Computed values

[r²SCAN] Sc2Zr3In10Sn5 in F222: crystal density = 7.68 g/cm^3, cohesion energy = 3.58 eV/atom, total density of states (TDOS) at EF = 0.298 per eV per atom